DFT results

With r2SCAN, we obtain for O-site C ($\mathrm{C_{O}}$) in baddeleyite-type HfO$_2$ (O site in a shell of 3 Hf, mean radius 2.08 Å, charge states +3 and +2 with net moments of 1 μB and 0 μB respectively) (remark: it has rearranged away from the named sites; one charge is never the lowest (negative U); the spin is unsure; the host also self-traps holes; such energies were too low in their lab check) a vertical optical emission energy, defect to valence band, charge +2 before capture of 1.10 eV and a vertical photoionization energy for hole emission from charge state +3 of 3.29 eV.
Calculations on Si-site Cr ($\mathrm{Cr_{Si}}$) in zinc-blende Si$_{0.5}$Ge$_{0.5}$ (ordered compound, not a random alloy, M$_{tot}$(q = 0) = 2 μB, M$_{tot}$(q = -1) = 3 μB) with HISS (remark: may be a broken-symmetry spin state; such values missed their lab check) yield a photon energy of vertical emission on electron capture at charge 0, if radiative of 0.46 eV, a vertical photoionisation energy for electron release from charge state -1 of 0.73 eV, a vertical optical emission energy, defect to valence band, charge -1 before capture of 0.62 eV and a vertical photoionization energy for hole emission from charge state 0 of 0.89 eV.
With HISS, we obtain for Cd on Si's site in 4H-SiC (P63mc) (on the hexagonal site of Si, net spin 1 μB at charge -1 and 0 μB at charge -2) (remark: such values missed their lab check) a photon energy of vertical emission on electron capture at charge -1, if radiative of 1.61 eV, a vertical photoionisation energy for electron release from charge state -2 of 2.38 eV, a vertical optical emission energy, defect to valence band, charge -2 before capture of 1.30 eV and a vertical photoionization energy for hole emission from charge state -1 of 2.08 eV.
Calculations on Al-site Sb ($\mathrm{Sb_{Al}}$) in alpha-Al$_2$O$_3$ (total magnetic moment 1 μB for q = -1 and 0 μB for q = -2) with DD-r2SCAN (remark: such values missed their lab check) yield a photon energy of vertical emission on electron capture at charge -1, if radiative of 0.50 eV, a vertical photoionisation energy for electron release from charge state -2 of 3.73 eV, a vertical optical emission energy, defect to valence band, charge -2 before capture of 6.42 eV and a vertical photoionization energy for hole emission from charge state -1 of 9.65 eV.
With DD-r2SCAN, we obtain for a vacancy of Si next to a vacancy of Si in diamond cubic Si (Fd-3m) (net spin 1 μB at charge -1 and 0 μB at charge -2) (remark: the spin is unsure; may be a broken-symmetry spin state; such values missed their lab check) a photon energy of vertical emission on electron capture at charge -1, if radiative of 0.07 eV, a vertical photoionisation energy for electron release from charge state -2 of 0.40 eV, a vertical optical emission energy, defect to valence band, charge -2 before capture of 0.75 eV and a vertical photoionization energy for hole emission from charge state -1 of 1.08 eV.
With HISS, we obtain for As on N's site next to interstitial H in wurtzite GaN (P63mc) (net spin 1 μB at charge 0 and 0 μB at charge -1, in a metastable form at charge 0) (remark: one charge is never the lowest (negative U); such values missed their lab check) a photon energy of vertical emission on electron capture at charge 0, if radiative of 0.94 eV, a vertical photoionisation energy for electron release from charge state -1 of 2.69 eV, a vertical optical emission energy, defect to valence band, charge -1 before capture of 1.37 eV and a vertical photoionization energy for hole emission from charge state 0 of 3.12 eV.
With r2SCAN, we obtain for substitutional Be ($\mathrm{Be_{C}}$) in diamond (C) (total magnetic moment 1 μB for q = -1 and 0 μB for q = -2) (remark: such energies were too low in their lab check) a photon energy of vertical emission on electron capture at charge -1, if radiative of 2.22 eV, a vertical photoionisation energy for electron release from charge state -2 of 2.72 eV, a vertical optical emission energy, defect to valence band, charge -2 before capture of 1.64 eV and a vertical photoionization energy for hole emission from charge state -1 of 2.14 eV.
Calculations on Al-site Co ($\mathrm{Co_{Al}}$) in zinc-blende AlAs (F-43m) (total magnetic moment 2 μB for q = 0 and 3 μB for q = -1) with HISS (remark: such values missed their lab check) yield a photon energy of vertical emission on electron capture at charge 0, if radiative of 1.89 eV and a vertical photoionization energy for hole emission from charge state 0 of 0.49 eV.
With r2SCAN, we obtain for La-site Mn ($\mathrm{Mn_{La}}$) in A-La$_2$O$_3$ (total magnetic moment 2 μB for q = +4 and 1 μB for q = +3) (remark: the spin is unsure; may be a broken-symmetry spin state; one charge would lose its carrier to a band; such energies were too low in their lab check) a photon energy of vertical emission on electron capture at charge +4, if radiative of 3.83 eV.
With HSE06, we obtain for a vacancy of Zr in monoclinic ZrO2 (P21/c) (net spin 1 μB at charge -3 and 0 μB at charge -4) (remark: one charge is never the lowest (negative U); such energies were too low in their lab check) a photon energy of vertical emission on electron capture at charge -3, if radiative of 1.83 eV and a vertical photoionisation energy for electron release from charge state -4 of 4.82 eV.
With HSE06, we obtain for interstitial O ($\mathrm{O_{i}}$) in beta-Si$_3$N$_4$ (M$_{tot}$ = 1 μ_B at q = +1, M$_{tot}$ = 0 μ_B at q = 0, metastable state at q = 0) (remark: such energies were too low in their lab check) a photon energy of vertical emission on electron capture at charge +1, if radiative of 3.88 eV and a vertical photoionization energy for hole emission from charge state +1 of 1.89 eV.
With HSE06, we obtain for Hf-site W ($\mathrm{W_{Hf}}$) in ordered Hf$_{0.5}$Zr$_{0.5}$O$_2$ (Pc) (total magnetic moment 1 μB for q = -3 and 0 μB for q = -4) (remark: the host also self-traps holes; such energies were too low in their lab check) a vertical optical emission energy, defect to valence band, charge -4 before capture of 4.19 eV.
Calculations on an oxygen divacancy ($\mathrm{V_{O}}$–$\mathrm{V_{O}}$) in β-Ga$_2$O$_3$ (at O sites with 3 Ga neighbors (average 1.87 Å) and 3 Ga neighbors (average 1.87 Å), spin moment 1 μB in the +1 charge state and 0 μB in the 0 charge state, with the +1 charge state in a metastable structure) with DD-r2SCAN (remark: one charge is never the lowest (negative U); such values missed their lab check) yield a photon energy of vertical emission on electron capture at charge +1, if radiative of 1.32 eV and a vertical photoionisation energy for electron release from charge state 0 of 4.17 eV.
Calculations on substitutional Au ($\mathrm{Au_{Ge}}$) in diamond-cubic Ge (Fd-3m) (total magnetic moment 0 μB for q = -1 and 1 μB for q = -2) with HSE06 (remark: the spin is unsure; such energies were too low in their lab check) yield a photon energy of vertical emission on electron capture at charge -1, if radiative of 0.06 eV, a vertical photoionisation energy for electron release from charge state -2 of 0.23 eV, a vertical optical emission energy, defect to valence band, charge -2 before capture of 0.56 eV and a vertical photoionization energy for hole emission from charge state -1 of 0.73 eV.
Calculations on C on O's site next to interstitial H in alpha-quartz SiO2 (P3221) (net spin 0 μB at charge +1 and 1 μB at charge 0) with DD-r2SCAN (remark: such values missed their lab check) yield a photon energy of vertical emission on electron capture at charge +1, if radiative of 6.28 eV, a vertical photoionisation energy for electron release from charge state 0 of 8.69 eV, a vertical optical emission energy, defect to valence band, charge 0 before capture of 1.89 eV and a vertical photoionization energy for hole emission from charge state +1 of 4.30 eV.